Calculated properties

compound & symmetry & system & functional & surface energy [J/m2] \\
\hline
cubic Tb$_{3}$Ni$_{6}$Al$_{2}$(100) slab & Im$\bar{3}$m & non-spin-polarized & r2SCAN & 1.65 \\